Computed values

* TiRhPtZn (I-4m2): MACE-MPA-0 (machine-learned potential) ΔEf -0.8 eV per atom
* tetragonal W5Mo4Fe (P4/mmm), in the Nb5Mo4Fe lattice: MS-PBEl electronic DOS in a window of about ±0.2 eV centered on the Fermi energy 0.492 states/eV per atom, spin polarization ratio near the Fermi energy -6.21 %, largest local spin magnetic moment μ_spin 2.160 Bohr magnetons
* monoclinic AgZnBi (C2/m), +2.4% equibiaxial strain in (010), other strain components zero: HISS electronic DOS in a window of about ±0.2 eV centered on the Fermi energy 0.184 states/eV per atom, E_strain 4.610 meV per atom, average in-plane stress (tensile positive) 1.193 GPa
* Sc3AuGa3Ge2 (P-62m): PBEsol lowest optical-branch frequency at the BZ center (negative for an imaginary mode) 42.40 cm-1